Computed values

crystal & space group & case & functional & result \\
\hline
rock-salt PbSe & Fm-3m & +3.6% uniaxial strain along [001], other dimensions held & PET-OMat-S (machine-learned potential) & elastic strain energy 11.16 meV per atom; uniaxial tensile stress (negative in compression) 3.110 GPa \\
wurtzite aluminium nitride & - & (0001) biaxial strain, ε = -0.5% & PBE+D4 & elastic strain energy 0.812 meV per atom; direction-averaged in-plane stress σ$_{ip}$ (positive for tension) -2.368 GPa \\